formula	case	method	remark	log10 of the single-defect diffusivity in the [010] direction in cm² s⁻¹ at 300 °C
W atom adsorbed on Si-terminated WSi2(101) (C11b phase)	unreconstructed surface, lowest-energy termination	PBEsol + transition-state theory with r2SCAN vibrations	the same calculation in r2SCAN missed its lab check on pure metals' adatoms; this ideal face wouldn't be stable in equilibrium	-10.6
the Si vacancy on Si-terminated C11b MoSi2(101)	ideal cut, lowest-energy termination	RPBE + transition-state theory with r2SCAN vibrations	the same calculation in r2SCAN missed its lab check on pure metals' adatoms; this ideal face wouldn't be stable in equilibrium	-10.2